DFT results

Co on the Al site at the coincidence interface between RhAl(110) and O-terminated α-quartz SiO2(0001), A = 1.25 nm² per solute, coincidence lattice of 10:6 surface meshes, azimuthal rotation 0°, SiO2 strained by 0.9% and -1.1% | DFT (r2SCAN) (remark: not checked against measurements; an idealized interface, with no sites tried inside the SiO2; the partner has distorted) | energy change on moving the solute from a substitutional site in bulk RhAl to the most stable segregation site 0.45 eV
Sn substituting for Al at the Σ5 (310)[001] symmetric tilt grain boundary in CsCl-type RhAl, substituting on the most open Al site, one solute atom per 0.84 nm² | DFT (r2SCAN) (remark: not checked against measurements) | E_seg relative to a substitutional site in bulk RhAl (negative if bound) -1.60 eV